DFT results

Within PBE+SOC, WC-type WN (+2.4% (0001) biaxial strain) is found to have a N(E) within ~0.2 eV of E$_{F}$ of 0.571 states/eV per atom and a mean carrier speed at the Fermi energy of 6.055 10⁵ m/s. rhombohedral La1 Ni2 Si1 (R$\bar{3}$m) (shear strain of +2.25% between the [0001] and [11$\bar{2}$0] directions) was studied in DFT (PBEsol), where its N(E) within ~0.2 eV of E$_{F}$ equals 0.708 states/eV per atom, its mean carrier speed at the Fermi energy equals 4.211 10⁵ m/s, its ΔE vs. the undeformed cell equals 0.323 meV per atom and its shear component of the stress tensor equals 0.298 GPa. Within DFT (PBE), rhombohedral Cr3 Mo3 Si2 (R32) is found to have a N(E) within ~0.2 eV of E$_{F}$ of 0.639 states/eV per atom. Within rSCAN, a 2D sheet of Hf1 Se8 Sn2 Zr1 (biaxially strained in plane by +3%) (remark: doubtful) is found to have a N(E) within ~0.2 eV of E$_{F}$ of 0.119 states/eV per atom. Within DFT (PBEsol), cubic O2 V1 (Fm$\bar{3}$m) is found to have a N(E) within ~0.2 eV of E$_{F}$ of 0.704 states/eV per atom, a mean carrier speed at the Fermi energy of 1.398 10⁵ m/s, a spin polarization near E$_{F}$ of 100 % and a largest local magnetic moment (spin contribution) of 1.044 μ_B. cubic Te (Pm$\bar{3}$m) (-1% uniaxial deformation along [110]) was studied in DFT (PBEsol), where its N(E) within ~0.2 eV of E$_{F}$ equals 0.571 states/eV per atom, its mean carrier speed at the Fermi energy equals 15.52 10⁵ m/s, its ΔE vs. the undeformed cell equals 0.031 meV per atom and its longitudinal stress in uniaxial tension (+) or compression (−) equals -0.134 GPa. Fe2Co3PtNi2 (Pmmm) (-3% biaxial strain in the (001) plane) was studied in r2SCAN meta-GGA, where its N(E) within ~0.2 eV of E$_{F}$ equals 0.677 states/eV per atom, its spin polarization near E$_{F}$ equals -58.38 % and its largest local magnetic moment (spin contribution) equals 3.079 μ_B. TaS2 (Pnnm) was studied in revPBE, where its N(E) within ~0.2 eV of E$_{F}$ equals 0.499 states/eV per atom.